crystal & case & method & remark & adsorption energy for molecular (undissociated) adsorption, negative if favorable [eV] \\
\hline
amorphous HfO2 with 6.7×10¹⁴ OH/cm² & tetrakis(dimethylamido)hafnium adsorbed on a full inhibitor layer of trimethoxy(phenyl)silane (bound by SiPh(OMe)3 + H* → SiC8H11O2* + CH4O; 2.5 per nm²), less one molecule per cell,, 1.19 nm² cell & ωB97M-V//r2SCAN+rVV10 & not checked against measurements; one patch of a glass that a learned potential made; the reference layer relaxed to a lower form & -1.11 \\
bare TiN(100) surface & 2,2,6,6-tetramethyl-3,5-heptanedione (enol) adsorbed, 1.78 nm² cell & RPBE//r2SCAN+rVV10 & not checked against measurements & 0.54 \\
amorphous SiO2 with 4.1 OH per nm² & tricarbonyl(trimethylenemethane)ruthenium adsorbed on a full inhibitor layer of methanesulfonic acid (bound by MeSO3H + OH* → CH3SO3* + H2O; 3.4 per nm²), less one molecule per cell,, 1.45 nm² cell & HSE06-D3(BJ)//r2SCAN+rVV10 & not checked against measurements; one patch of a glass that a learned potential made; the slab has a lower form & -0.89 \\
bare Cu(111) surface & bis(cyclopentadienyl)cobalt adsorbed on a full inhibitor layer of aniline (bound by aniline → C6H6N* + ½ H2; 5.4 per nm²), 1.48 nm² cell & rev-vdW-DF2//r2SCAN+rVV10 & not checked against measurements & -0.61 \\
a-Si3N4 surface bearing 4.3 NH2 groups and 4.3 NH groups per nm² & SiH2I2 adsorbed, 1.16 nm² cell & optB88-vdW//r2SCAN+rVV10 & not checked against measurements; one patch of a glass that a learned potential made; the adsorbed molecule has a nearly broken bond; the slab has a lower form & -1.05 \\
bare W(110) & MoCl5 adsorbed on a full inhibitor layer of benzotriazole (bound by benzotriazole → C6H5N3*; 2.0 per nm²), less one molecule per cell,, 1.48 nm² cell & optB88-vdW//r2SCAN+rVV10 & not checked against measurements & -6.13 \\
bare Ru(0001) surface & benzenethiol adsorbed, 1.01 nm² cell & RPBE//r2SCAN+rVV10 & not checked against measurements & -0.87 \\
hydroxylated ZrO2(-111) in the monoclinic phase, with 4.5 bridging OH/nm² & HfCl4 adsorbed, 1.33 nm² cell & optB88-vdW//r2SCAN+rVV10 & not checked against measurements; includes a rearrangement of the surface & -3.14 \\